First-principles data

crystal & space group & system & theory & remark & D(E) averaged from about 0.2 eV below to about 0.2 eV above E_F [states/eV per atom] \\
\hline
YAlSi2 & P-3m1 & (10-11) surface, 13.5 Å film & vdW-DF2 & doubtful & 0.439 \\
Hf2Ni2Sn & P42/mnm, #136 & (101) surface, 9.7 Å film & HSE03 & - & 0.464 \\
CaIr2RhAl4 & R-3m & - & MGGAC & - & 0.127 \\
Ca2Mg3Au2Ga & Cm, #8 & (010) surface, 6.5 Å film & r2SCAN & - & 0.480 \\